Simulation summary

At the transition-state theory on optB88-vdW//r²SCAN+rVV10 level, the reaction [CH3O3S]* + Hf(NMe2)4 → NMe2* + [CH3O3S]Hf(NMe2)3 (Hf(NMe2)4 = tetrakis(dimethylamido)hafnium) at a full inhibitor layer of methanesulfonic acid (bound by MeSO3H + OH* → CH3SO3* + H2O; 3.4 per nm²), less one molecule per cell, on a-SiO2 slab with 4.1 surface OH per nm² (lateral cell area 1.45 nm², under 10 Pa of gas) (remark: not checked against measurements; a higher saddle may lie on the way; an unconfirmed saddle; one patch of a glass that a learned potential made; the separated products may be too high; the slab has a lower form; with estimated vibrations) shows a base-10 logarithm of the per-site net rate in s⁻¹ at 150 °C, assuming no competing reactions of 2.8, a base-10 logarithm of the per-site net rate in s⁻¹ at 250 °C, assuming no competing reactions of 1.4 and a base-10 logarithm of the per-site net rate in s⁻¹ at 350 °C, assuming no competing reactions of 0.5.
At the optB88-vdW//rev-vdW-DF2 level, adsorbed cyclo[CH2CH2CH2CHCH] on C54-phase TiSi2(111) (Si termination) (remark: the same calculation in rev-vdW-DF2 missed its lab check on binding energies) shows a ΔG_ads (harmonic approximation, 200 °C, 10 Pa) of 0.61 eV, a ΔG_ads (harmonic approximation, 300 °C, 10 Pa) of 0.88 eV and a ΔG_ads (harmonic approximation, 400 °C, 10 Pa) of 1.16 eV.